Computed values

Formula  Space group  System  Functional  Remark  Result  lab value
B2 RhFe  Pm-3m  -  SCAN  -  density of states within about 0.2 eV of the Fermi level 0.775 states/eV per atom; mean Fermi velocity 3.232 10⁵ m/s; spin polarisation near the Fermi level -81.36 %; largest spin moment on one atom 3.370 μB  ordered moment = 3.2 μB (CsCl type, for Fe, ferromagnetic phase, above transition, neutron diffraction)
Th2SbN2  I4/mmm  -  r2SCAN+SOC  -  density of states within about 0.2 eV of the Fermi level 0.198 states/eV per atom  -
MoReS4  P-6m2  -  PBE+D3(BJ)  -  density of states within about 0.2 eV of the Fermi level 0.566 states/eV per atom  -
PtIrGeSi  Pmn21  -2% uniaxial strain along [010]  r2SCAN+rVV10  -  density of states within about 0.2 eV of the Fermi level 0.129 states/eV per atom  -
Pb2In  I4/mmm  -  SCAN  -  density of states within about 0.2 eV of the Fermi level 0.510 states/eV per atom; mean Fermi velocity 12.44 10⁵ m/s  -
Ca3Au3SbPAs  P-6  -  GGA-PBEsol  doubtful  density of states within about 0.2 eV of the Fermi level 0.069 states/eV per atom  -
GaAlNP  Pm  shear strain of +4.5% between the [010] and [100] directions  GGA-PBE  -  density of states within about 0.2 eV of the Fermi level 0.072 states/eV per atom; energy relative to the unstrained cell 5.125 meV/atom; shear stress 2.306 GPa  -
Ta2CuAl5  P4/mmm  -  GGA-PBE  -  density of states within about 0.2 eV of the Fermi level 0.513 states/eV per atom  -
Zr2TiPtSi4  Pm  -  r²SCAN  doubtful: the average over energy may be far from the value at the Fermi level itself, and can even change the other way  density of states within about 0.2 eV of the Fermi level 0.413 states/eV per atom  -
Cr2CoPd  P4/mmm  -  LDA  doubtful  density of states within about 0.2 eV of the Fermi level 1.235 states/eV per atom; mean Fermi velocity 2.322 10⁵ m/s  -
copper(II) oxide (CuO)  P4_2/mmc  -1.2% axial strain in the [001] direction  LDA  -  density of states within about 0.2 eV of the Fermi level 0.522 states/eV per atom; mean Fermi velocity 3.181 10⁵ m/s; energy relative to the unstrained cell 1.212 meV/atom; uniaxial stress, positive in tension -2.989 GPa  -
tungsten mononitride (WN)  P6_3mc  keeping the NbN lattice  GGA-PBEsol  -  density of states within about 0.2 eV of the Fermi level 0.797 states/eV per atom; mean Fermi velocity 3.065 10⁵ m/s  -
ordered W0.5Mo0.5N  P-3m1  -4.5% axial strain in the [1-100] direction  GGA-PBE  -  density of states within about 0.2 eV of the Fermi level 0.468 states/eV per atom; mean Fermi velocity 7.003 10⁵ m/s; energy relative to the unstrained cell 34.57 meV/atom; uniaxial stress, positive in tension -24.19 GPa  -
AuGa3  Amm2  shear strain of +1.5% between the [010] and [100] directions  GGA-PBEsol  -  density of states within about 0.2 eV of the Fermi level 0.355 states/eV per atom; mean Fermi velocity 10.47 10⁵ m/s; energy relative to the unstrained cell 0.280 meV/atom; shear stress 0.334 GPa  -
HfPt2CoSi4  Pm  -  GGA-PBE  -  density of states within about 0.2 eV of the Fermi level 0.366 states/eV per atom  -
SrAg2Hg  Cmcm  +3.6% [001] uniaxial strain, lateral dimensions fixed  r2SCAN+SOC  -  density of states within about 0.2 eV of the Fermi level 0.410 states/eV per atom  -